DFT results

Calculations on lithiophilite (LiMnPO4) with HSE yield a calculated smallest direct band-gap energy E_g,dir of 5.54 eV and a density of 3.45 g/cm3. As measured, LiMnPO4 (Pnma) has a density of 3.5 g/cm³ (lithiophilite). With PBE0, we obtain for CaThF6 in P-6m2, #187 a calculated smallest direct band-gap energy E_g,dir of 8.64 eV, a density of 6.14 g/cm3 and an energy above the convex hull of competing phases of 111 meV/atom. With HSE, we obtain for wurtz-kesterite Li2ZnGeSe4 a calculated smallest direct band-gap energy E_g,dir of 2.96 eV. In the lab, it shows a band gap of 2.5 eV (monoclinic, approximate value). Calculations on SrNiF6 in R-3m, #166 with HSE yield a calculated smallest direct band-gap energy E_g,dir of 3.92 eV. Calculations on BaLu2ZnO5 in Imm2, #44 with r2SCANh yield a calculated smallest direct band-gap energy E_g,dir of 4.32 eV, a density of 8.71 g/cm3 and an energy above the convex hull of competing phases of 34 meV/atom. Calculations on K4CrAgAs2 in Pmma with r²SCAN yield a calculated smallest direct band-gap energy E_g,dir of 1.00 eV. With GGA-PBE, we obtain for 15R-SiC a calculated smallest direct band-gap energy E_g,dir of 3.55 eV. In the lab, SiC (3C, F-43m) shows a smallest direct gap of 6.0 eV (298 K). Calculations on Th3Ni2PtP4 in I-42d with HSE yield a calculated smallest direct band-gap energy E_g,dir of 1.52 eV.